DFT results

According to LAK on r²SCAN geometries, an O atom (neighbours Zn at 1.95 Å (which has 4 O), In at 2.08 Å (5 O), In at 2.08 Å (5 O); 3.44 Å from the defect) at an O vacancy holding one H (charge 0; as H on metal; the missing O was bonded to 3 In and 1 Ga; nearest metals In at 1.9 Å, Zn at 2.1 Å, In at 2.3 Å, Ga at 3.0 Å and Ga at 3.5 Å) in amorphous InGaZnO4 of low density (5.53 g/cm³) (remark: not checked against measurements; a learned potential made the glass; this form is never the stable one in HSE06) has an isotropic ¹⁷O hyperfine coupling of -51.5 MHz, a principal ¹⁷O hyperfine value (smallest in size) of -41.5 MHz, a principal ¹⁷O hyperfine value (middle in size) of -42.0 MHz and a principal ¹⁷O hyperfine value (largest in size) of -71.1 MHz. According to transition-state theory on rev-vdW-DF2//r²SCAN+rVV10, tricarbonyl(trimethylenemethane)ruthenium adsorbed on a full inhibitor layer of acetic acid (bound by AcOH + OH* → C2H3O2* + H2O; 3.4 per nm²), less one molecule per cell, on a-WO3 with 4.1 OH/nm² (W native oxide model) (lateral cell area: 1.46 nm²) (remark: not checked against measurements; one patch of a glass that a learned potential made; with estimated vibrations) has a Arrhenius activation energy of molecular desorption (250 °C) of 0.53 eV, a log10 of the rate constant of molecular desorption in s⁻¹ (150 °C) of 11.2 and a log10 of the rate constant of molecular desorption in s⁻¹ (250 °C) of 12.4. According to DD-RSH-CAM, Pb on Hf's site in HfZrO4 [Cmmm] (remark: spin-orbit coupling matters here, and is left out) has a transition level above valence band (0/-2) of 3.70 eV and a transition level below conduction band (0/-2) of 2.75 eV. At the r²SCAN molecular dynamics level, one impact of a neutral 4 eV Xe atom on bare Pt(111) slab (incident angle 45° (0° = normal), undeflected path 1.31 Å from one Pt and 1.61 Å from a second, both in the top layer, sample at 0 K, depths referenced to the topmost host atom, negative outward) (remark: one trajectory, not a mean) shows a depth of the projectile (at 161 fs) of -1.98 Å, a depth of the projectile (at 173 fs) of -1.99 Å, a depth of the projectile (at 245 fs) of -2.62 Å, a depth of the projectile (at 305 fs) of -3.34 Å, a depth of the projectile (at 335 fs) of -3.70 Å and a depth of the projectile (at 407 fs) of -4.54 Å. At the rev-vdW-DF2//r²SCAN+rVV10 level, the reaction Zn* + 2 F* + 2 Hacac(g) → Zn vacancy + Zn(acac)2(g) + 2 HF(g) at a top Zn atom (originally bonded to 4 F and 1 O) on (10-10) surface of fluorinated wurtzite-type ZnO, 11.9 F atoms/nm² (lateral cell area of 1.34 nm²) (remark: r2SCAN+rVV10 missed its lab check on which materials etch; the surface is metastable, as it has a lower form) shows an overall reaction energy per atom removed of 1.42 eV. At the harmonic transition-state theory on RPBE//rev-vdW-DF2 level, *CNC(CH3)(O)NC → *CNC(CH3)NC + *O over Ni(111) shows a log10 of the forward rate constant in s⁻¹ (200 °C) of 8.5, a log10 of the forward rate constant in s⁻¹ (300 °C) of 9.2, a log10 of the forward rate constant in s⁻¹ (400 °C) of 9.7 and a log10 of the backward rate constant in s⁻¹ (300 °C, per site at unit coverages) of -4.0. At the r²SCAN+rVV10//rev-vdW-DF2 level, SiH4(g) → Si(s) + 2 H2(g) (remark: not checked against measurements) shows an electronic reaction energy of -0.18 eV, a reaction free energy with each gas at 1 bar (200 °C) of -0.69 eV, a reaction free energy with each gas at 1 bar (300 °C) of -0.78 eV and a reaction free energy with each gas at 1 bar (400 °C) of -0.88 eV. According to ωB97M-V//r²SCAN+rVV10, a full inhibitor layer of ethanol (bound by EtOH → C2H5O* + H*, opening a bond of the surface) on methylated amorphous SiO2 with 2.8 Si-CH3/nm² and 1.4 OH/nm² (model of SiOCH) (1.45 nm² supercell, coverage of 3.4 molecules/nm²) (remark: r2SCAN+rVV10 missed its lab check on layers' densities and losses; one patch of a glass that a learned potential made; sensitive to the site; the slab may have a lower form; this layer may not form) has a mean reaction energy per molecule of -0.83 eV and a reaction energy of putting back the most weakly held molecule of -0.72 eV. At the r²SCAN level, GaAs (F-43m) with Bi on 3.12% of the As sites (6.9×10²⁰ cm⁻³) (periodic array of neutral dopants, at the undoped r2SCAN lattice, site symmetry -43m) (remark: not checked against measurements) shows a mean nearest-neighbor distance of Bi of 2.635 Å, a displacement of Bi from the lattice site of 0.00 Å and a mean nearest-neighbor distance of the replaced atom in the undoped host of 2.454 Å. At the HSE06 ΔSCF on r²SCAN geometries level, an O atom (neighbours Zn at 2.03 Å (which has 3 O), Zn at 2.04 Å (4 O), In at 2.19 Å (5 O), In at 2.23 Å (6 O); 2.52 Å from the defect) at interstitial H (charge -1; as H on metal; nearest metals Zn at 1.7 Å, In at 2.0 Å, Ga at 2.7 Å, In at 3.2 Å and In at 3.3 Å) in amorphous phase of In-Ga-Zn-O with 2:1:1 cation stoichiometry (remark: not checked against measurements; a learned potential made the glass; usually not the lowest form at this charge; without the cell's charged background, about 0.2 eV higher per unit of positive charge) shows a core-level O 1s binding-energy shift (relative to its element's mean in the defect-free film) of -0.91 eV. At the RPBE on rescaled rev-vdW-DF2 geometries level, Hf_Si in NiSi2(111) (Si termination, depth 3.0 Å) (remark: the same calculation in rev-vdW-DF2 missed its lab check on pure metals) shows a substitution energy (Hf taken from solid Hf, Si returned to solid Si) of -0.24 eV and a segregation energy (from the like site 4.6 Å deep, negative if this site is favored) of -0.32 eV. At the r²SCAN+rVV10 level, ferroelectric Pca21-phase ZrO2 with uncompensated V_O (3.12% of O sites) ((001)-oriented film, +2% biaxial strain, Zr32O62 supercell) (remark: not checked against measurements) shows a mean static permittivity (at fixed strain) of 27.2, a static permittivity normal to the film (at fixed strain) of 28.3, a mean optical permittivity of 5.52, a static permittivity along the long axis a (at fixed strain) of 23.2, a static permittivity along b (at fixed strain) of 30.3 and a static permittivity along the polar axis c (at fixed strain) of 28.3.